First-principles data

## trigonal In4PAsSb2(11-20) (space group P3m1), d_slab = 11.0 Å
r2SCAN results
average distance from each atom to its closest neighbor: 2.662 Å
extent of the slab's atomic coordinates along the surface normal: 9.827 Å
minimum distance between any two atoms: 2.492 Å